Calculations on bismuth-doped tetragonal HfO$_2$ (space group P42/nmc) with Bi on 12.5% of its cation sites and compensating vacancies on 3.12% of its O sites (no applied stress, one SQS realization with cell contents Hf$_{28}$Bi$_4$O$_{62}$) with r²SCAN+rVV10 (remark: the tetragonal cell is distorted, and is tetragonal only on average) yield an average AIM (Bader) charge of Bi of 1.98 e, an average AIM (Bader) charge of Hf of 2.73 e and an average AIM (Bader) charge of O of -1.36 e.
Calculations on SiO2 (P3121) (α-quartz structure, in hydrostatic tension) with r²SCAN yield a mean stress σ$_m$ in hydrostatic tension at 0.8% mean normal strain of 0.86 GPa, a mean stress σ$_m$ in hydrostatic tension at 2% mean normal strain of 1.97 GPa, a mean stress σ$_m$ in hydrostatic tension at 3% mean normal strain of 2.72 GPa, a mean stress σ$_m$ in hydrostatic tension at 3.5% mean normal strain of 3.21 GPa and a mean stress σ$_m$ in hydrostatic tension at 3.8% mean normal strain of 4.08 GPa.
With DLPNO-CCSD(T)/CBS//B3LYP-D4 plus ωB97M-V/SMD solvation, we obtain for the aqueous reaction CH3C(O)OOH + H16Si10 (SMILES [SiH2]1[SiH]2[SiH2][SiH]3[SiH2][SiH]1[SiH2][SiH]([SiH2]2)[SiH2]3) → CH3COOH + H16OSi10 (SMILES O[SiH]1[SiH]2[SiH2][SiH]3[SiH2][SiH]([SiH2]2)[SiH2][SiH]1[SiH2]3) (in pure water, 1 M undissociated molecules, continuum solvation only) (remark: checked against only a few measurements) a G(products) − G(reactants) at 25 °C of -412.1 kJ mol⁻¹.
With PBEsol with a finer k-mesh on r²SCAN+rVV10 geometries, we obtain for a short-circuited Pt(111)/wurtzite Al$_{0.67}$Sc$_{0.33}$N(0001)/Pt(111) capacitor (8 cation planes thick, ordered alloy with zigzag chains of the rarer cation, at -2% biaxial strain, fcc Pt strained to fit the film, abrupt single-domain model) (remark: the same calculation in HSE06 missed its lab check) an electron Schottky barrier height with polarization pointing away from the interface of 1.74 eV, a Φ$_n$ (P pointing toward the interface) of 2.13 eV, a φ$_{Bp}$ at the interface where P points from the electrode into the film of 1.35 eV and a hole Schottky barrier height with polarization pointing toward the interface of 0.96 eV.